When a neutral Al vacancy in CeAl2Ge2 (space group P-3m1) (30-atom cell) is calculated with DFT-PBEsol, the average displacement of first-nearest-neighbor atoms away from the defect site is -0.016 Å and the largest displacement magnitude among host-lattice atoms is 0.172 Å.